Task: estimate the PBEsol at r2SCAN's lattice result for a vacancy–H defect pair (Va_O–H_i) in ferroelectric orthorhombic hafnium oxide (charge -1, at a 4-fold site of O, C1 symmetry, local vibrational mode: the 2nd highest of 3).
Answer: harmonic wavenumber 1384 cm-1

Q: What does HSE06 on r2SCAN geometries give for an O atom (bonded to 3 Ga; 3.50 Å from the defect) at interstitial H (charge -1; as a hydroxyl; nearest metals Ga at 2.4 Å, Ga at 2.5 Å, Ga at 2.9 Å, Ga at 3.0 Å and Ga at 3.2 Å) in amorphous ternary oxide containing gallium and zinc in a mole ratio of 5 to 1 (remark: such values missed their lab check; a learned potential made the glass; metals trap two of the electrons; includes a lasting rearrangement of the glass)?
A: The quadrupole coupling C_Q of ¹⁷O is 6.53 MHz.

Task: estimate the r2SCAN+rVV10 result for a single Cu adatom on two layers of pseudomorphic Zn on Cu(100) (remark: a lower site may have been missed; probably depends on the cell's size; the added element's arrangement is assumed).
Answer: distance to the nearest Zn atom (at the easiest hop's saddle) 2.29 Å, height above the clean surface's outermost atom (at the easiest hop's saddle) 1.21 Å, Bader charge (at the easiest hop's saddle) -0.14 e and magnitude of its Hirshfeld spin moment (at the easiest hop's saddle) 0.00 μB

Task: estimate the hybrid DFT (HSE06) result for substitutional In (In_C) in diamond (carbon) (charge state 0, total spin 1/2, approximate point group C3v).
Answer: net spin on all the C atoms 0.92 electrons and net spin on all the In atoms 0.08 electrons

Task: estimate the DFT (r2SCAN) result for substitutional P on the Ni site in amorphous Ni50Zr50 (unweighted average over sites) (remark: not checked against measurements; a learned potential made the glass; only 2 sites gave a value).
Answer: substitution energy (against bulk P and bulk Ni) -2.19 eV

Task: estimate the r2SCAN-D4//ωB97X-D3(BJ) result for the vapor-phase conversion of GeH3CH2CH3 and Zn(C2H5)2 into GeH2(CH2CH3)2 and ZnH(C2H5) by exchange of ligands (remark: not checked against measurements).
Answer: activation enthalpy at 298 K (from separated reactants, singlet path) 120.6 kJ/mol

Q: What does RPBE//r2SCAN+rVV10 give for the removal of one surface atom as Ge(g) on Ge(110) surface with each top-layer Ge bonded to one H, after 1.5 O/nm² are adsorbed (surface area of 1.36 nm² per cell) (remark: not checked against measurements; an upper bound)?
A: The removal energy (at the easiest site found, with any ligands taken from the surface) is 4.88 eV.

Task: estimate the rev-vdW-DF2 result for CHCHCHCC(ads) → CCHCHCC(ads) + H(ads) on the Ir(100) surface (remark: not checked against measurements).
Answer: reaction energy (each species adsorbed separately) 0.22 eV

Q: What does DFT (PBEsol) give for the band of the bend of SiH bonded to two Cl and Ge (the higher in wavenumber of 2 such; one mode per cell) at the reacting site after the step SiH2Cl2(g) → SiHCl2* + H* (at the two atoms of one dimer (bare Si and bare Ge)) on clean Si(001)-2×1 (2.4 nm² cell) (remark: not checked against measurements; the product may have lower forms)?
A: The infrared intensity (per cell, field normal to the surface) is 0.9 km/mol.

Q: What does PBEsol on r2SCAN geometries give for vacancy-assisted Ga migration in ScAl (Pm-3m, no. 221) (substitutional on the Al site, paired with V_Al) (remark: not checked against measurements)?
A: The solute-vacancy binding energy (positive if they attract) is 0.09 eV.

Task: estimate the rev-vdW-DF2 result for Ni(tmeda)Cl2* + Al(C2H5)3* -> Ni(tmeda)Cl* + Al(C2H5)3Cl* on the Al-terminated (100) surface of NiAl (tmeda: tetramethylethylenediamine) (remark: this method missed its lab check; the barrier may be far too high, as the path may not begin at the reactant's lowest pose).
Answer: activation barrier from the separately adsorbed reactants 0.75 eV

Q: What does HSE06 on r2SCAN geometries give for a Zn atom (bonded to 4 O; 3.65 Å from the defect) at interstitial H (charge +1; as a hydroxyl; nearest metals Zn at 2.3 Å, Zn at 2.4 Å, In at 2.5 Å, In at 2.7 Å and Zn at 2.9 Å) in amorphous In-Zn oxide (In:Zn = 1:5) (remark: such values missed their lab check; a learned potential made the glass)?
A: The quadrupole coupling C_Q of ⁶⁷Zn is 13.3 MHz.

Task: estimate the hybrid DFT (HSE06) result for a Li–Mn defect pair (Li_Ga–Mn_Ga) in hexagonal gallium nitride (charge +1, spin 1/2, about Cs symmetry, nucleus: Mn with 4 N at 1.72 to 1.83 Å, part of the defect and with the most spin) (remark: the ground state is unsure; may not be the lowest state of this charge; may be spin-contaminated).
Answer: net spin on the atom (in its Voronoi cell) 2.184 electrons, net s spin on the atom (in its PAW sphere) 0.015 electrons, net p spin on the atom (in its PAW sphere) -0.006 electrons and net d spin on the atom (in its PAW sphere) 2.146 electrons

Task: estimate the r2SCAN+rVV10 with HSE06 band edges result for Au substituting for Sb (Au_Sb) in antimonselite (antimony selenide) (substituting at Wyckoff site 4c with 6 Se around it at a mean 2.95 Å, best-case growth environment for doping, Au at -0.17 eV and Sb at -0.71 eV versus their elemental reservoirs) (remark: not checked against measurements).
Answer: formation energy with Fermi level at valence band top (charge -2) 2.10 eV and formation energy with Fermi level in mid gap 0.65 eV

Q: What does PBEsol ΔSCF on r2SCAN+rVV10 geometries give for a W atom (bonded to 6 C) of intact adsorbed W(CO)6 on bare, unpassivated (101) surface of the anatase polymorph of TiO2 (coverage 0.86 × 10¹⁴ cm⁻²) (remark: its lab check passed, but had no case like this; its calibration, in a metal, may not carry over; less sure for a transition metal in a compound)?
A: The core-level W 4f7/2 binding energy (from the vacuum level of the adsorbate-free surface, calibrated to one measured line) is 37.73 eV.

Task: estimate the ωB97M-V/SMD//B3LYP-D4 result for the reaction of H3O⁺(aq) with the InAs model cluster In(OH)2(H2O)-AsH2 that hydrolyzes the In–As bond (3 additional explicit water molecules, 1 M etchant, hydrolysis) (remark: this method missed its lab check; includes the metal's uptake of water; the metal may hold too few waters).
Answer: Gibbs energy of the intermediate relative to the separated reactants (with the bond whole and no new group other than water on the metal, 25 °C) -1.0 kJ/mol, Gibbs energy of the second transition state relative to the separated reactants (In-As breaks, 25 °C) 14.6 kJ/mol and Gibbs energy of the product complex relative to the separated reactants (25 °C) 1.5 kJ/mol

Task: estimate the ωB97M-V//ωB97X-D3(BJ) result for the gas-phase proton-transfer reaction TaI5 + CH3CH2OH → Ta(CH3CH2O)I4 + HI (remark: this method missed its lab check on transition metals' reaction enthalpies).
Answer: reaction enthalpy at 298 K -70.1 kJ/mol, Gibbs energy of reaction at 100 °C and 1 bar -67.7 kJ/mol, Gibbs energy of reaction at 200 °C and 1 bar -66.8 kJ/mol, Gibbs energy of reaction at 300 °C and 1 bar -65.9 kJ/mol and Gibbs energy of reaction at 400 °C and 1 bar -65.0 kJ/mol

Q: What does r2SCAN molecular dynamics give for one impact of a neutral 15 eV He atom on adsorbate-free W(100) (incidence: normal, impact parameters: 1.86 Å and 1.91 Å (two first-layer W atoms), slab temperature: 0 K, depth origin: topmost host atom, positive downward) (remark: one trajectory, not a mean)?
A: The kinetic energy of the slab (at 0.5 fs) is 0.00 eV, the kinetic energy of the slab (at 2.9 fs) is 0.00 eV, the kinetic energy of the slab (at 5.4 fs) is 0.00 eV, the kinetic energy of the slab (at 7.8 fs) is 0.00 eV, the kinetic energy of the slab (at 10.4 fs) is 0.00 eV and the kinetic energy of the slab (at 13.2 fs) is 0.02 eV.

Q: What does r2SCAN ΔSCF on r2SCAN+rVV10 geometries give for a Cl atom (in ClW; bonded to W) of reacted WCl5 (split into ClW (on Ta) and 4 × Cl (on Ta)) on bare Ta(110) (coverage 0.81 per nm²) (remark: its lab check passed, but had no case like this; other products may be lower)?
A: The core-level Cl 2p3/2 binding energy (from the Fermi level, calibrated to one measured line) is 198.21 eV.

Task: estimate the rev-vdW-DF2 result for NH2 adsorbed on Ru(0001) precovered with 3.1 Me-amd per nm² (1.59 nm² cell, Me-amd: N,N'-dimethylacetamidinate).
Answer: shortest bond from adsorbate N to surface Ru 2.12 Å and longest N-H bond length within the adsorbate 1.03 Å

Task: estimate the DFT (r2SCAN) result for a C–C defect pair (C_S–C_S) in 2H-molybdenum disulfide (2H polytype, at the measured lattice, charge -1, D3h symmetry, local vibrational mode: the 3rd highest of 5, shared by the defect's C and C, 2-fold degenerate).
Answer: share of the mode's kinetic energy (on one of the defect's two C) 0.49 and share of the mode's kinetic energy (on the other of the defect's two C) 0.49

Task: estimate the HISS result for Zn on Hf's site in HfSiO4 (I41/amd) (net spin 1 μB at charge +1 and 0 μB at charge 0) (remark: the same atoms are lower as another defect; such values missed their lab check).
Answer: vertical emission energy if radiative (electron capture at charge +1) 5.51 eV and vertical photoionization energy (hole release from charge +1) 2.70 eV

Q: What does HSE06 ΔSCF on r2SCAN geometries give for a Ga atom (with a share of the trapped electrons; neighbours O at 1.86, 1.98 and 1.99 Å; nearest metal Zn at 2.36 Å; 3.17 Å from the defect) at interstitial H (charge -1; as a hydroxyl; nearest metals Zn at 2.2 Å, Ga at 2.2 Å, In at 2.7 Å, Zn at 2.8 Å and Ga at 3.1 Å) in amorphous In-Ga-Zn oxide (In:Ga:Zn = 1:2:1) (remark: not checked against measurements; a learned potential made the glass; metals trap two of the electrons, and in HSE06 such forms are almost never as stable as charge +1; without the cell's charged background, about 0.2 eV higher per unit of positive charge)?
A: The core-level Ga 2p binding-energy shift (relative to its element's mean in the defect-free film) is -0.67 eV.

Task: estimate the HSE06 on r2SCAN+rVV10 geometries result for La/V co-substituted Pca2₁ HfO2 (La on 6.25% of cation sites, V on 6.25% of cation sites) (stress-free, single Hf28La2V2O64 special quasirandom structure, collective polarization reversal through the Pbcm intermediate with oxygen crossing the cation planes) (remark: not checked against measurements).
Answer: switching barrier 164.2 meV per formula unit